First-principles data

r2SCAN predicts that a neutral H interstitial in TiIrO4 [Cmmm] (24-atom cell) has a maximum host-atom displacement of 0.222 Å.

PBEsol predicts that the Ga(B)^0 defect (site 3 of 4) in monoclinic Ga3B4As7 [#8] (42-atom supercell, elemental reference states) has an energy of formation of -0.9 eV.